intermetallic Pd4Au5 (space group Immm), (001) facet, 11.9 Å film
functional: r2SCAN+SOC
work function: 5.1 eV

intermetallic Pt2Cu (space group I4/mmm), (001) facet, 22.3 Å film
functional: r²SCAN
work function: 5.7 eV

intermetallic CoNi2Al4 (space group C2/m), (100) facet, 4.4 Å film
functional: WC
remark: doubtful: the k-mesh, or the interpolation on it, may be too coarse
work function: 4.1 eV

silver copper tin selenide Ag2CuSnSe4 (space group I-42m), (100) facet, 14.2 Å film
functional: BEEF-vdW
work function: 5.2 eV

intermetallic Nb2IrAl3, film, in (10-10) orientation,, about 9 Å thick (on the ordered crystal's own axes), with Co for the outermost Al
functional: PBEsol
work function: 4.3 eV

NbTe5 (space group Cmcm), sheet, 2 layers
functional: r2SCAN+SOC
work function: 4.2 eV

intermetallic TiTa4Nb5 (space group P4/mmm), (110) facet, 9.3 Å film
functional: HSE06
work function: 4.8 eV

Sr4Ca3Zn2 (space group C2/m), (010) surface, 4.2 Å film
functional: WC
work function: 1.2 eV

Zr4NiCu (space group I422), (100) surface, 9.8 Å film
functional: LDA
work function: 3.4 eV

TaPd (space group P4/nmm), (100) surface, 6.6 Å film
functional: PBEsol
work function: 4.1 eV

Au2In2SnBi (space group R3m), (11-20) surface, 4.6 Å film
functional: r²SCAN
remark: doubtful
work function: 4.2 eV

NaPoSe2 (space group I41/amd), (101) facet, 5.3 Å film
functional: r²SCAN
remark: doubtful
work function: 4.5 eV

silver technetium bromide Ag2TcBr6 (space group R-3), two-dimensional structure, 2 layers
functional: HSE03
work function: 6.4 eV

V3Ag2S6Se (space group P-62m), (10-10) facet, 4.7 Å film
functional: LDA
work function: 5.3 eV

Ta2MoGe2Si4 (space group C2), (001) surface, 13.2 Å film
functional: HSE06
work function: 4.2 eV

TaIrAl (space group P-62m), (10-10) surface, 19.3 Å film
functional: r²SCAN
work function: 4.5 eV

Ta2Pt (space group I4/mmm), (101) surface, 13.7 Å film
functional: vdW-DF-C09
work function: 4.2 eV

TaIrCo (space group P63/mmc), (10-10) surface, 14.6 Å film
functional: HSE06
work function: 3.8 eV

NbAsSe5 (space group P21/m), two-dimensional structure, 1 layer
functional: HSE06+D3(BJ)
work function: 4.8 eV

calcium tin nitride Ca4Sn2N, film, in (001) orientation,, about 7 Å thick (on the ordered crystal's own axes), with Cd for the outermost Ca
functional: r²SCAN
work function: 4.4 eV

intermetallic Pd8Cu2In (space group C2/m), (100) facet, 13.2 Å film
functional: r²SCAN
work function: 4.8 eV

Ta3WMn2 (space group P4/mmm), (110) surface, 8.7 Å film
functional: LDA
work function: 4.5 eV

TaAu5, (10-10) film, about 13 Å thick ({11-20} on the underlying hexagonal axes), with Cu for the outermost Au
functional: HSE06
work function: 4.8 eV

calcium rhodium gallium germanide CaRh2GaGe (space group P4/nmm), (100) facet, 8.3 Å film
functional: LDA
work function: 4.2 eV